{"formula": "monoclinic HfO2", "sg": "No. 14", "case": "(Sc_Hf + Zr_Hf) complex", "xc": "HSE06", "net spin moment at charge +1 [μ_B]": 2, "net spin moment at charge 0 [μ_B]": 1, "net spin moment at charge -1 [μ_B]": 0}
{"formula": "wurtzite GaN", "sg": "P63mc", "case": "B on Ga's site next to a vacancy of N", "xc": "HSE06", "net spin moment at charge +3 [μ_B]": 0, "net spin moment at charge +1 [μ_B]": 0}
{"formula": "α-Al2O3", "sg": "R-3c", "case": "C on O's site next to interstitial Cu", "xc": "HSE06", "remark": "a level of C_O–Cu_i may be missing; another spin is within 0.1 eV", "net spin moment at charge +1 [μ_B]": 2}
{"formula": "alpha-quartz SiO2", "case": "(Zr_Si + O_i) complex", "xc": "HSE06", "net spin moment at charge +2 [μ_B]": 2, "net spin moment at charge +1 [μ_B]": 1, "net spin moment at charge 0 [μ_B]": 0, "net spin moment at charge -1 [μ_B]": 1, "net spin moment at charge -2 [μ_B]": 0}
{"formula": "4H-SiC", "sg": "No. 186", "case": "Ga-on-Si substitution paired with a vanadium-on-Si substitution", "xc": "HSE06", "net spin moment at charge 0 [μ_B]": 0, "net spin moment at charge -1 [μ_B]": 1, "net spin moment at charge -2 [μ_B]": 2}
{"formula": "c-Si", "case": "(P_Si + H_i) complex", "xc": "HSE06", "net spin moment at charge +2 [μ_B]": 0, "net spin moment at charge 0 [μ_B]": 0}
{"formula": "monoclinic ZrO2", "sg": "No. 14", "case": "(Cl_O + O_i) complex", "xc": "HSE06", "remark": "Cl_O–O_i(+5) has rearranged away from the named sites; the host may rearrange around Cl_O–O_i(+5); Cl_O–O_i(+5) may not be converged", "net spin moment at charge +5 [μ_B]": 0}